LAK ΔSCF on r2SCAN geometries gives a Ga atom (with a share of the trapped electrons; neighbours O at 1.85, 1.85 and 1.86 Å; nearest metal In at 2.67 Å; 1.6 Å from the defect) at an O vacancy (charge 0; the missing O was bonded to 2 In, 1 Ga and 1 Zn; nearest metals In at 1.4 Å, Ga at 1.6 Å, In at 2.5 Å, Zn at 2.6 Å and Ga at 3.7 Å) in amorphous indium gallium zinc oxide with an atomic ratio of In:Ga:Zn = 1:3:2 (remark: not checked against measurements; a learned potential made the glass) a gallium 2p core-level binding energy minus its mean value in the film without defects of -0.56 eV.
ωB97M-V//ωB97X-D3(BJ) predicts that the gas-phase dissociative ionization e⁻ + SnMe2(tBu) → SnMe(tBu) + CH3⁺ + 2 e⁻ (remark: not checked against measurements) has a thermodynamic energy threshold E$_{thr}$ at 0 K of 11.49 eV.
ωB97X-D3(BJ) gives gaseous PH2(NCO) (name: (isocyanato)phosphine) a phosphorus–hydrogen distance (centre to ligand) of 1.416 Å, a P–N interatomic distance of 1.712 Å, a θ_H-P-H of 93 deg and a bond angle ∠(H–P–N) of 97 deg.
r2SCAN+rVV10 gives an isolated slab with 8 metal-atom layers built from bulk ferroelectric Pca21 ZrO$_{2}$ in the (101) orientation (polar c axis, coverage of 3 HF per 37 Å² on each face) (remark: not checked against measurements; it may have no barrier to the lower form; only metastable) a mean Bader charge of the cations in cation layer 1 from the face the polarization points toward of 2.73 e, a mean Bader charge of the cations in cation layer 2 from the face the polarization points toward of 2.69 e, a mean Bader charge of the cations in cation layer 3 from the face the polarization points toward of 2.69 e, a mean Bader charge of the cations in cation layer 4 from the face the polarization points toward of 2.68 e, a mean Bader charge of the cations in cation layer 5 from the face the polarization points toward of 2.69 e and a mean Bader charge of the cations in cation layer 6 from the face the polarization points toward of 2.68 e.
ωB97M-V//ωB97X-D3(BJ) gives the gas-phase dissociative ionization e⁻ + FeCp(CO)2 → FeCp(CO) + CO⁺ + 2 e⁻ (remark: not checked against measurements) a thermodynamic energy threshold E$_{thr}$ at 0 K of 15.38 eV.
LC-ωPBE-D3(BJ)/SMD//B3LYP-D4 with no outer waters gives the reaction [Hf(OH)$_{4}$(H$_{2}$O)$_{2}$] + CH$_{4}$N$_{2}$O ⇌ [Hf(CH$_{4}$N$_{2}$O)(OH)$_{4}$(H$_{2}$O)] + H$_{2}$O in aqueous solution (ligand, in any protonation state: urea) (remark: not checked against measurements, and ωB97M-V/SMD's mean absolute error on binding constants is 8.1 log units) a log K$_{eq}$ at 25 °C of 1.9.
PBE0-D3(BJ)/SMD//B3LYP-D4 with no outer waters gives the reaction [Hf(OH)$_{4}$(H$_{2}$O)$_{2}$] + H$_{3}$PO$_{4}$ ⇌ [Hf(HPO$_{4}$)(OH)$_{2}$(H$_{2}$O)$_{3}$] + H$_{2}$O in aqueous solution (ligand, in any protonation state: phosphate) (remark: not checked against measurements, and ωB97M-V/SMD's mean absolute error on binding constants is 8.1 log units) a log K$_{eq}$ at 25 °C of 10.4.
PBEsol at r2SCAN's lattice predicts that the C-C pair ($\mathrm{C_{Si}}$–$\mathrm{C_{Si}}$) in beta-silicon nitride [P6$_{3}$/m] (q = -4, point group C1, approximately Cs) (remark: the structure may be metastable in r2SCAN; further local modes may be missing) has a length of the shortest C–N bond at the defect center of 1.198 Å and a C–C bond length at the defect of 1.319 Å.
ωB97M-V/SMD//B3LYP-D4 predicts that Si–N bond cleavage in the silicon nitride cluster model Si(NH$_{2}$)$_{3}$-NHSiH$_{3}$ by HF with HCl in aqueous solution (3 further explicit waters, etchant at 1 mol/L, its parts already together, a second alternative to the lowest path found, associative path) (remark: this method missed its lab check; ωB97M-V's Si-N barriers are far below those from measured etch rates) has a maximum Gibbs energy rise from the reactants or any minimum to a later transition state at 25 °C of 66.5 kJ mol⁻¹.
LAK + Boltzmann transport with a constant mean free path predicts that YNiGe$_{3}$ [Cmmm] (r2SCAN-relaxed structure, a < c < b) (remark: not checked against measurements) has a three-axis-averaged transverse orbital Δρ/ρ(0) at Bℓ = 100 T nm (ℓ the mean free path) of 2.5 %, a three-axis-averaged transverse orbital Δρ/ρ(0) at Bℓ = 1000 T nm (ℓ the mean free path) of 63 %, an orbital LMR at B × MFP = 100 T nm (mean of three axes) of 0.95 % and an orbital LMR at B × MFP = 1000 T nm (mean of three axes) of 17 %.
optB88-vdW//rev-vdW-DF2 predicts that SiHCl$_{2}$ on N(CH$_{3}$)$_{2}$-covered C54 TiSi$_{2}$(111) (Si-terminated, initially 3.7 N(CH$_{3}$)$_{2}$/nm²) (lateral cell area: 1.36 nm²) (remark: the same calculation in rev-vdW-DF2 missed its lab check on clean surfaces; the layer rearranges into a higher form than its reference, and a lower one may exist) has a formation energy relative to HCl(g), SiH$_{4}$(g) and H$_{2}$(g) of -2.15 eV and a weakening of adsorption relative to the clean surface (positive if weaker) of 0.20 eV.
rev-vdW-DF2 predicts that Si$_{2}$H$_{6}$ on the (111) surface of iridium precovered with 13.6 fluorine atoms per nm² (lateral cell area: 1.03 nm²) (remark: an adsorbed state may be short-lived; it may split as it lands) has a sum of net atomic Bader charges over the adsorbate of 0.74 e, a work function shift upon adsorption of -1.70 eV and a highest-frequency harmonic mode of the adsorbate of 2239 cm^-1.
PBE0-D3(BJ)//ωB97X-D3(BJ) gives the gas-phase ion-pair formation e⁻ + AlF2Cl → AlF2⁺ + Cl⁻ + e⁻ (remark: not checked against measurements) a thermodynamic energy threshold E$_{thr}$ at 0 K of 10.12 eV.
r2SCAN+rVV10 gives tricarbonyl(cycloheptatriene)molybdenum adsorbed on bare Mo(110) surface (slab cell with a surface area of 1.12 nm²) (remark: the adsorbed molecule has a nearly broken bond) an adsorption energy of the intact molecule, negative when bound of -5.95 eV.
r2SCAN+rVV10 gives zinc-blende-type GaN alloyed with Dy at a cation fraction of 33.3% (cell and ions relaxed to zero stress, single Ga$_{32}$Dy$_{16}$N$_{48}$ SQS cell) (remark: not checked against measurements) a relative energy with respect to the wurtzite phase of 67.1 meV per formula unit.
LAK on r2SCAN geometries predicts that an O atom (bonded to 2 In and 2 Ga; 3.19 Å from the defect) at interstitial H (charge +1; as a hydroxyl; nearest metals In at 2.3 Å, Ga at 2.4 Å, In at 2.5 Å, Ga at 2.6 Å and Ga at 2.9 Å) in InGaZnO$_{4}$ with an amorphous structure (remark: such values missed their lab check; a learned potential made the glass) has a ¹⁷O quadrupole coupling C_Q (eQV_zz/h) of -1.34 MHz.
LAK on r2SCAN geometries gives an In atom (bonded to 6 O; to 5 O without the defect; 3.85 Å from the defect) at interstitial H (charge -1; as H on metal; nearest metals Zn at 1.7 Å, In at 1.9 Å, In at 3.0 Å, In at 3.3 Å and Ga at 3.4 Å) in amorphous indium gallium zinc oxide with an atomic ratio of In:Ga:Zn = 3:1:1 (remark: such values missed their lab check, which had only other elements; a learned potential made the glass; usually not the lowest form at this charge) an indium-115 quadrupolar coupling C_Q of 228 MHz.
r2SCAN ΔSCF on HSE06 geometries predicts that a Si atom (bonded to 4 O at 1.60 to 1.67 Å; 4.3 Å from the defect's centre; 1.1 Å into the amorphous SiO2 from the interface) at an O vacancy with added N (charge +3; spin moment 2 μB; 0.2 Å into the amorphous InGaZnO4 from the interface) in a stack of a-SiO$_{2}$ on a-InGaZnO$_{4}$ (remark: atoms' shifts narrowly missed their lab check; one small model of the interface; the mean of any spin-split line; includes a wider rearrangement of the stack; atoms move off their sites; the frozen core made Si's shifts 12% too large in test molecules) has a Si 2p binding energy shift relative to the average inside the defect-free amorphous SiO$_{2}$ of 0.83 eV.
RPBE + dilute-defect thermodynamics predicts that Si on Hf's site in Hf2Si [I4/mcm] (remark: not checked against measurements) has an apparent defect formation energy at 300 °C, stoichiometric composition of 2.45 eV, an E$_{f}$^eff (300 °C, 0.2 at.% excess Hf) of 6.07 eV and an E$_{f}$^eff (300 °C, 0.2 at.% excess Si) of 0.00 eV.
r2SCAN ΔSCF on r2SCAN+rVV10 geometries gives a surface Rh atom (bonded to H and 9 Rh, and to Si of the adsorbate; 0.1 Å above the adsorbate-free surface's top heavy atom; one of 3 alike) beside reacted SiH3Cl (split into ClSi (on Rh) and 3 × H (on Rh)) on pristine Rh(111) (adsorbed at an areal density of 1.01/nm²) (remark: its lab check passed, but had no case like this; other products may be lower) a Rh 3d5/2 core-electron binding energy (CEBE) from E$_{F}$ on a scale anchored to one measured line of 307.06 eV, a Rh 3d5/2 binding energy shift relative to the substrate peak of -0.16 eV, a ΔBE_initial(Rh 3d5/2) vs. substrate peak of -0.43 eV and a final-state term of ΔE$_{B}$(Rh 3d5/2) relative to the substrate peak of 0.27 eV.
HSE06 on r2SCAN+rVV10 geometries gives vacancy-compensated Al-doped Hf$_{0.5}$Zr$_{0.5}$O$_{2}$ (monoclinic, P21/c) with 6.25% Al on cation sites and 1.56% vacancies on O sites (polar-phase (001) in-plane lattice, ε$_{∥}$ = -1%, this phase in its lowest-energy epitaxial orientation, single quasirandom Hf$_{15}$Zr$_{15}$Al$_{2}$O$_{63}$ supercell) (remark: not checked against measurements) a theoretical energy band gap (counting any defect levels) of 5.41 eV.
r2SCAN+rVV10 predicts that acetylacetone (enol) adsorbed on hydroxylated hexagonal La2O3(0001), with 10.0 OH per nm² (molecular adsorption, coverage 0.83 nm⁻²) (remark: one of several forms of this termination; the surface is metastable, as it has a lower form; at best metastable, as a reacted form is lower in r2SCAN+rVV10; a bond of the surface opens) has an adsorbate charge state from Bader charge analysis (net charge, electron gain negative) of -0.31 e and an adsorption-induced vacuum level shift of 0.35 eV.
r²SCAN predicts that an O atom (bonded to 3 In and 1 Zn; 2.79 Å from the defect) at an O vacancy holding one H (charge +1; as H on metal; the missing O was bonded to 1 In and 3 Zn; nearest metals Zn at 1.9 Å, Zn at 2.0 Å, Zn at 2.2 Å, In at 2.4 Å and Zn at 3.0 Å) in amorphous In-Zn oxide (In:Zn = 1:1) (remark: not checked against measurements; a learned potential made the glass; without the cell's charged background, about 0.2 eV higher per unit of positive charge; with the core hole its sign may differ) has a ΔE$_{B}$(O 1s, initial state) with respect to the pristine-film O average of -0.46 eV and an initial-state O 1s core-level shift (CLS) from the same atom's binding energy in the pristine structure of 0.16 eV.
r2SCAN-D4//PBE0-D3(BJ) predicts that the gas-phase reaction Al(CH3)2Br → Al(CH2)Br + CH4 (remark: not checked against measurements) has a ΔH$_{rxn}$ at 298 K of 285.2 kJ mol⁻¹.
r²SCAN predicts that oxygen vacancy with incorporated sulfur near the interface between amorphous Al$_{2}$O$_{3}$ and the amorphous InGa$_{3}$Zn$_{2}$O$_{8}$ beneath it (0.3 Å into the a-InGa$_{3}$Zn$_{2}$O$_{8}$ from interface 1) (remark: one site in one model; shallow levels aren't counted; includes a wider rearrangement of the stack) has a most stable defect charge state with the Fermi energy at the amorphous InGa$_{3}$Zn$_{2}$O$_{8}$ valence-band edge of 3 e and a stable charge state at the CBM of amorphous InGa$_{3}$Zn$_{2}$O$_{8}$ of 0.00 e.
LAK on r2SCAN geometries predicts that an O atom (bonded to 4 In; 3.35 Å from the defect) at an O vacancy holding one H (charge +1; as H on metal; the missing O was bonded to 3 In; nearest metals In at 2.1 Å, In at 2.2 Å, In at 2.3 Å, In at 3.5 Å and In at 3.8 Å) in amorphous indium gallium zinc oxide with an atomic ratio of In:Ga:Zn = 10:1:1 (remark: such values missed their lab check; a learned potential made the glass) has a ¹⁷O quadrupole coupling C_Q (eQV_zz/h) of 2.41 MHz.
PBE0-D3(BJ)//ωB97X-D3(BJ) predicts that the gas-phase dissociation MgCpBr → MgBr + Cp (remark: not checked against measurements) has a bond dissociation energy (BDE) at 0 K of 3.46 eV.
ωB97M-V/SMD//B3LYP-D4 with no outer waters and a literature proton hydration energy gives the acid dissociation equilibrium [CeF(H2O)7]³⁺ ⇌ [CeF(OH)(H2O)6]²⁺ + H⁺ in water (remark: this method missed its lab check; the method's mean absolute error on like measurements is 4.1 log units) an acidity constant pK_a at 25 °C of -7.0 and a ΔG° of reaction at 25 °C of -40.2 kJ mol⁻¹.
HSE06-D3//r2SCAN+rVV10 predicts that adsorption system of HBr on hydroxylated TiO$_{2}$(001) (anatase), 4.7 terminal OH nm^-2 (coverage 0.78 per nm², reacted: split into Br (unbound) and H (on O), 1 Br-H bond opened) (remark: not checked against measurements; the real surface's reconstruction is left out; other products may be lower) has a reactive adsorption energy from the gas (negative if exothermic) of -0.65 eV.
r2SCAN + spin-orbit coupling + Boltzmann transport with a constant relaxation time predicts that B2 ScCd [Pm$\bar{3}$m] (r2SCAN-optimized geometry) (remark: the same calculation in r2SCAN missed its lab check on Hall coefficients for a constant mean free path) has a weak-field ordinary Hall coefficient at 295 K of 1.35 ×10⁻¹⁰ m³/C.
RPBE predicts that the Σ9 (114)[1-10] symmetric tilt grain boundary in rock-salt TiC (remark: not checked against measurements) has a grain boundary formation energy of 1.528 J/m².
DFT-LDA gives TiO$_{2}$ in the rutile structure with Al on 1 of the Ti sites and H on 1 of the interstitial sites in 8 formula units (most stable ordering in the search, (001) layer under +2% equibiaxial strain, P1 phase, a ≤ b along the ideal rutile axes, evaluated for one domain at constant strain and 0 K) (remark: the same calculation in r2SCAN+rVV10 missed its lab check; undoped rutile TiO2 comes out much too soft) a large-signal out-of-plane permittivity over ±1 MV/cm of 140, an out-of-plane polarization change ΔP$_{⊥}$ under a field of 1 MV/cm applied in the stiffer sense of 12.25 μC/cm² and an electrostatic energy density stored at 1 MV/cm in the dielectrically stiffer direction along the film normal of 5.80 J/cm³.